When SrF₂(110) on top of Cu(110) is calculated with r²SCAN+rVV10 (remark: this method missed its lab check), the film-normal component of the film material's bulk static dielectric tensor is 6.49 and the bulk electronic dielectric constant of the film material normal to the interface is 2.18.

We ran r²SCAN+rVV10 on orthorhombic SrZrO₃(001) on top of NiAl(110) (remark: this method missed its lab check) and found that its film-normal component of the film material's bulk static dielectric tensor is 31.2 and its bulk electronic dielectric constant of the film material normal to the interface is 4.29.

When SiO₂(101) [P4₁2₁2] on top of hexagonal Co(0001) is calculated with r²SCAN+rVV10 (remark: this method missed its lab check), the film-normal component of the film material's bulk static dielectric tensor is 4.01 and the bulk electronic dielectric constant of the film material normal to the interface is 2.25.

When ferroelectric orthorhombic HfO₂(110) on top of Pd(111) is calculated with r²SCAN+rVV10 (remark: this method missed its lab check), the film-normal component of the film material's bulk static dielectric tensor is 20.6 and the bulk electronic dielectric constant of the film material normal to the interface is 4.78.